Calculated properties

[non-spin-polarized r2SCAN+rVV10//rev-vdW-DF2 in VASP] decomposition of *CH2CCH to *CH2C and *CH over RhAl(110) (remark: the same calculation in rev-vdW-DF2 missed its lab check; these minima needn't be the lowest): forward barrier height from the neighbouring reactant-side minimum to the transition state = 1.130 eV, Ea,rev from the local minimum directly following the TS = 0.333 eV